Relaxed structures from a DFT study of N on O's site next to interstitial H in GeO2 (P3121)

They can include metastable forms, forms that only their symmetry keeps from distorting, and reference structures, such as a clean host or a free molecule. Many lattices were held, and may come from another functional. Learned potentials proposed many of the starting structures, and made any amorphous part.

A supercell with the defect (24 Ge, 1 H, 1 N and 47 O atoms), relaxed in r2SCAN:
73
Lattice="0 -8.6383 -5.6746 0 8.6383 -5.6746 9.9746 0 5.6746" pbc="T T T"
Ge 2.263 -0.016 -9.442
O 1.224 -1.335 -8.956
O 0.741 -3.93 -8.058
O 3.25 0.354 -8.043
Ge 1.382 -2.383 -7.561
Ge 3.829 1.935 -7.537
O 3.034 -2.63 -7.05
O 0.531 1.731 -7.059
O 5.505 1.72 -7.081
O 0.554 -1.704 -6.171
O 5.524 -1.672 -6.206
O 0.534 6.897 -6.175
O 3.018 2.518 -6.087
Ge 1.369 -6.301 -5.675
Ge 3.875 -1.918 -5.686
Ge 6.341 2.38 -5.692
Ge 1.348 2.347 -5.633
O 0.759 -4.743 -5.162
O 3.22 -0.378 -5.187
O 8.245 -0.387 -5.173
O 0.74 3.914 -5.156
O 5.721 3.929 -5.176
O 1.214 -7.35 -4.279
O 8.688 -3.003 -4.283
O 3.755 -2.936 -4.272
O 1.158 1.281 -4.257
O 6.199 1.32 -4.302
O 3.719 5.644 -4.28
Ge 4.74 -4.297 -3.772
Ge 2.238 -0.01 -3.784
Ge 7.241 0.016 -3.793
Ge 4.74 4.321 -3.778
O 1.215 -1.328 -3.27
O 6.213 -1.294 -3.282
O 3.699 3.016 -3.27
O 8.684 3.029 -3.261
N 3.558 -5.539 -3.218
H 2.664 -5.067 -3.072
O 0.825 -3.95 -2.443
O 5.814 -3.918 -2.431
O 3.247 0.387 -2.408
O 8.236 0.41 -2.405
O 5.745 4.714 -2.396
Ge 8.84 -6.695 -1.888
Ge 1.386 -2.383 -1.885
Ge 6.385 -2.363 -1.903
Ge 3.863 1.939 -1.899
Ge 8.846 1.957 -1.883
Ge 6.364 6.271 -1.903
O 3.037 -2.624 -1.377
O 8.039 -2.583 -1.386
O 0.514 1.68 -1.378
O 5.52 1.713 -1.396
O 8.016 6.027 -1.388
O 8.002 -6.02 -0.505
O 5.533 -1.707 -0.516
O 3.014 2.59 -0.515
O 8.006 2.613 -0.495
Ge 3.884 -1.944 0.002
Ge 8.871 -1.924 0.004
Ge 6.345 2.383 -0.002
Ge 8.849 6.691 0.004
O 3.25 -0.397 0.506
O 8.247 -0.374 0.509
O 5.725 3.928 0.508
O 8.715 -2.99 1.39
O 6.183 1.315 1.381
Ge 9.727 -4.319 1.881
Ge 7.228 0.009 1.884
Ge 9.719 4.322 1.902
O 6.214 -1.327 2.369
O 8.691 3.002 2.4
O 8.204 0.398 3.285

A supercell with the defect (24 Ge, 1 H, 1 N and 47 O atoms), relaxed in HSE06:
73
Lattice="0 -8.6383 -5.6746 0 8.6383 -5.6746 9.9746 0 5.6746" pbc="T T T"
Ge 2.271 -0.02 -9.445
O 1.241 -1.324 -8.94
O 0.74 -3.907 -8.071
O 3.251 0.372 -8.063
Ge 1.373 -2.374 -7.559
Ge 3.825 1.937 -7.54
O 5.485 1.726 -7.069
O 3.008 -2.617 -7.034
O 0.509 1.739 -7.041
O 0.527 -1.713 -6.188
O 5.5 -1.686 -6.223
O 0.507 6.88 -6.196
O 2.999 2.502 -6.105
Ge 1.362 -6.311 -5.677
Ge 3.868 -1.927 -5.685
Ge 6.338 2.364 -5.693
Ge 1.345 2.337 -5.633
O 3.22 -0.403 -5.17
O 8.245 -0.42 -5.157
O 5.728 3.898 -5.16
O 0.754 -4.771 -5.15
O 0.747 3.888 -5.136
O 1.236 -7.365 -4.297
O 3.772 -2.954 -4.29
O 8.706 -3.025 -4.3
O 1.176 1.266 -4.273
O 6.218 1.298 -4.322
O 3.733 5.619 -4.301
Ge 4.745 -4.303 -3.774
Ge 2.244 -0.013 -3.784
Ge 7.25 0.01 -3.793
Ge 4.748 4.312 -3.783
O 1.232 -1.318 -3.256
O 6.232 -1.286 -3.263
O 3.72 3.017 -3.259
N 3.567 -5.527 -3.202
O 8.702 3.038 -3.244
H 2.672 -5.059 -3.072
O 0.824 -3.931 -2.462
O 5.81 -3.9 -2.447
O 3.245 0.405 -2.423
O 8.239 0.429 -2.423
O 5.738 4.733 -2.413
Ge 8.836 -6.695 -1.89
Ge 1.376 -2.38 -1.889
Ge 6.377 -2.362 -1.903
Ge 3.857 1.941 -1.9
Ge 8.842 1.961 -1.882
Ge 6.353 6.272 -1.904
O 3.01 -2.617 -1.363
O 8.013 -2.58 -1.369
O 0.493 1.683 -1.363
O 5.497 1.719 -1.379
O 7.988 6.031 -1.373
O 7.982 -6.04 -0.522
O 5.506 -1.727 -0.533
O 2.991 2.577 -0.535
O 7.983 2.596 -0.51
Ge 3.874 -1.96 0
Ge 8.861 -1.936 0.003
Ge 6.339 2.369 -0.001
Ge 8.84 6.674 0.002
O 3.25 -0.428 0.521
O 8.239 -0.403 0.523
O 5.725 3.899 0.525
O 8.732 -3.007 1.373
O 6.198 1.296 1.364
Ge 9.733 -4.324 1.879
Ge 7.23 0.003 1.884
Ge 9.73 4.317 1.904
O 6.227 -1.319 2.386
O 8.713 3.01 2.417
O 8.204 0.415 3.266

A supercell with the defect (24 Ge, 1 H, 1 N and 47 O atoms), relaxed in PBEsol:
73
Lattice="0 -8.6383 -5.6746 0 8.6383 -5.6746 9.9746 0 5.6746" pbc="T T T"
Ge 2.267 -0.015 -9.444
O 1.218 -1.337 -8.964
O 0.742 -3.935 -8.044
O 3.256 0.348 -8.039
Ge 1.381 -2.377 -7.558
Ge 3.824 1.942 -7.539
O 3.041 -2.632 -7.058
O 0.54 1.733 -7.066
O 0.562 -1.691 -6.159
O 5.533 -1.663 -6.198
O 0.542 6.893 -6.167
O 3.027 2.522 -6.074
Ge 1.371 -6.303 -5.675
Ge 3.876 -1.913 -5.686
Ge 6.341 2.379 -5.696
Ge 1.349 2.35 -5.628
O 0.757 -4.735 -5.182
O 3.221 -0.362 -5.199
O 8.253 -0.379 -5.183
O 0.744 3.927 -5.161
O 5.727 3.939 -5.187
O 1.204 -7.348 -4.271
O 8.679 -3 -4.271
O 3.748 -2.922 -4.26
O 6.191 1.322 -4.298
O 3.712 5.646 -4.272
O 1.148 1.285 -4.247
Ge 4.734 -4.293 -3.769
Ge 2.241 -0.007 -3.785
Ge 7.248 0.02 -3.795
Ge 4.744 4.319 -3.781
O 1.207 -1.327 -3.277
O 6.211 -1.294 -3.29
O 3.692 3.012 -3.28
O 8.677 3.034 -3.265
N 3.534 -5.526 -3.217
H 2.644 -5.027 -3.034
O 0.857 -3.965 -2.451
O 5.815 -3.924 -2.423
O 3.253 0.377 -2.401
O 8.242 0.406 -2.398
O 5.745 4.705 -2.387
Ge 8.843 -6.695 -1.887
Ge 1.39 -2.381 -1.888
Ge 6.388 -2.359 -1.904
Ge 3.866 1.94 -1.9
Ge 8.847 1.964 -1.88
Ge 6.362 6.272 -1.904
O 5.509 -6.917 -1.422
O 3.049 -2.629 -1.387
O 8.048 -2.59 -1.391
O 0.525 1.67 -1.388
O 5.531 1.712 -1.407
O 8.023 6.019 -1.398
O 8.011 -6.018 -0.495
O 5.543 -1.699 -0.507
O 3.026 2.591 -0.504
O 8.012 2.621 -0.482
Ge 3.887 -1.945 0.002
Ge 8.871 -1.921 0.007
Ge 6.343 2.385 0
Ge 8.848 6.687 0.003
O 3.251 -0.388 0.494
O 8.245 -0.362 0.5
O 5.719 3.937 0.503
O 8.715 -2.981 1.405
O 6.169 1.319 1.389
Ge 9.735 -4.319 1.878
Ge 7.225 0.011 1.884
Ge 9.723 4.325 1.907
O 6.205 -1.332 2.358
O 8.686 3 2.393
O 8.202 0.389 3.294

A supercell with the defect (24 Ge, 1 H, 1 N and 47 O atoms), relaxed in RPBE:
73
Lattice="0 -8.6383 -5.6746 0 8.6383 -5.6746 9.9746 0 5.6746" pbc="T T T"
Ge 2.252 -0.011 -9.444
O 1.19 -1.341 -8.971
O 0.75 -3.961 -8.033
O 3.266 0.318 -8.03
Ge 1.389 -2.386 -7.555
Ge 3.845 1.925 -7.54
O 3.063 -2.654 -7.063
O 0.568 1.716 -7.078
O 5.559 -1.645 -6.183
O 0.564 6.938 -6.15
O 0.584 -1.667 -6.147
O 3.055 2.56 -6.075
Ge 1.379 -6.281 -5.672
Ge 3.886 -1.904 -5.683
Ge 6.355 2.398 -5.691
Ge 1.364 2.372 -5.633
O 0.769 -4.695 -5.183
O 3.235 -0.334 -5.204
O 8.254 -0.341 -5.192
O 0.757 3.965 -5.174
O 5.733 3.975 -5.2
O 1.173 -7.336 -4.262
O 8.652 -2.984 -4.262
O 6.169 1.345 -4.277
O 3.683 5.66 -4.26
O 3.723 -2.917 -4.247
O 1.133 1.304 -4.241
Ge 4.732 -4.294 -3.774
Ge 2.231 -0.002 -3.784
Ge 7.233 0.026 -3.789
Ge 4.731 4.324 -3.781
O 1.177 -1.328 -3.288
O 6.179 -1.297 -3.299
O 3.666 3.007 -3.288
O 8.65 3.022 -3.282
N 3.535 -5.558 -3.244
H 2.662 -5.058 -3.034
O 0.825 -3.974 -2.42
O 5.822 -3.95 -2.409
O 3.261 0.352 -2.387
O 8.252 0.377 -2.382
O 5.757 4.68 -2.38
Ge 8.853 -6.698 -1.887
Ge 1.389 -2.38 -1.882
Ge 6.393 -2.366 -1.903
Ge 3.874 1.932 -1.897
Ge 8.86 1.954 -1.881
Ge 6.373 6.264 -1.903
O 5.541 -6.945 -1.422
O 3.063 -2.645 -1.394
O 8.071 -2.601 -1.405
O 0.551 1.663 -1.399
O 5.555 1.692 -1.415
O 8.05 6.007 -1.408
O 8.039 -5.986 -0.484
O 5.563 -1.674 -0.496
O 3.05 2.62 -0.492
O 8.041 2.648 -0.473
Ge 3.891 -1.929 0.002
Ge 8.876 -1.902 0.005
Ge 6.356 2.401 -0.002
Ge 8.855 6.71 0.006
O 3.256 -0.354 0.483
O 8.251 -0.325 0.491
O 5.736 3.975 0.485
O 8.674 -2.971 1.409
O 6.145 1.339 1.403
Ge 9.714 -4.31 1.88
Ge 7.213 0.019 1.888
Ge 9.712 4.331 1.904
O 6.177 -1.331 2.353
O 8.66 2.997 2.379
O 8.215 0.367 3.306
